{"formula": "CoSi2", "sg": "Fm-3m", "case": "(111) cleavage through a layer of substitutional P on Si sites, fluorite (C1) structure, 2.05 P atoms/nm², i.e. 1 per 4 primitive cells of the cleavage plane, no net charge in the cell, fracture between atomic planes separated by 1.53 Å, both surfaces terminated by Si, P located on the relaxed fracture surface", "xc": "r²SCAN", "work function (of the face with P) [eV]": 5.22}